At the DD-PBE0 on HSE06 geometries level, Sc on Zr's site next to Ta on Zr's site in monoclinic ZrO2 (space group P21/c) (charge -1, spin 1/2, about C1 symmetry) shows a total oxygen spin population of 0.24 electrons, a total scandium spin population of 0.00 electrons, a total tantalum spin population of 0.64 electrons and a total zirconium spin population of 0.12 electrons. According to DD-PBE0 on HSE06 geometries, a Re_Ti center in tetragonal SrTiO₃ (space group I4/mcm, no. 140) (charge 0, spin 3/2, about C4h symmetry) (remark: some of the distortion may be the host's own) has a total oxygen spin population of 0.66 electrons, a total rhenium spin population of 1.86 electrons, a total strontium spin population of 0.03 electrons and a total titanium spin population of 0.46 electrons.